First-principles data

- HgRbGeF<sub>6</sub> (C2/m, #12): DFT-HSE06 calculated band gap 4.16 eV
- BiCd<sub>4</sub>O<sub>10</sub>B<sub>3</sub> (Cm, #8): DFT-HSE06 calculated band gap 3.51 eV
- BiOI (Pnma, #62): DFT-HSE06 calculated band gap 2.82 eV; vs measured: BiOI (matlockite (PbFCl type), P4/nmm): band gap = 1.89 eV (single crystal, indirect)
- ZrAuN<sub>2</sub> (P6<sub>3</sub>/mmc, #194): DFT-PBE calculated band gap 0.00 eV
- Al<sub>5</sub>Si<sub>5</sub>C<sub>5</sub>N<sub>4</sub> (P3m1, #156): DFT-r2SCAN calculated band gap 0.00 eV
- Li<sub>3</sub>O<sub>2</sub>H<sub>2</sub>I (Pmmn, #59): r2SCAN+rVV10 calculated band gap 3.85 eV
- TiThBa<sub>2</sub>O<sub>6</sub> (R-3, #148): DFT-HSE06 calculated band gap 4.46 eV
- MnNi<sub>2</sub>O<sub>4</sub> (Cmmm, #65): DFT-HSE06 calculated band gap 3.32 eV
- H<sub>2</sub>Si<sub>2</sub>O (Pmmn, #59): DFT-HSE06 calculated band gap 1.44 eV; vs measured: H2Si2O (as-prepared planar siloxene): optical gap = 2.6 eV (approximate, as prepared, absorption taken as 1 minus reflection, diffuse reflectance)
- PtTi<sub>3</sub>N (I4/mcm, #140): r2SCAN+rVV10 calculated band gap 0.00 eV
- Bi<sub>2</sub>Ag (R3m, #160): DFT-r2SCAN calculated band gap 0.00 eV; vs measured: Bi2Ag (phase not stated): band gap = 0 eV (a metal, no gap)
- ScLiSe<sub>2</sub> (P3m1, #156): DFT-r2SCAN calculated band gap 1.80 eV
- Zn<sub>3</sub>S<sub>4</sub> (C2/c, #15): DFT-r2SCAN calculated band gap 2.21 eV
- CaBr<sub>2</sub> (R-3m, #166): DFT-HSE06 calculated band gap 5.71 eV
- In<sub>4</sub>As<sub>2</sub>Se<sub>3</sub> (Imm2, #44): r2SCANh calculated band gap 1.01 eV
- Mg<sub>5</sub>CaP<sub>4</sub> (P-3m1, #164): DFT-HSE06 calculated band gap 1.95 eV